{"compound": "Y3AlSe2", "space_group": "Immm", "system": "(001) surface, 12.7 Å film", "method": "PBEsol", "workfunction [eV]": 2.88}
{"compound": "Nb₆WPt", "space_group": "I4/mmm, no. 139", "system": "(100) surface, 6.9 Å film", "method": "r²SCAN", "average nearest-neighbor distance [Å]": 2.748, "film thickness t from the outermost nuclear positions [Å]": 4.693, "shortest interatomic distance d_min [Å]": 2.685}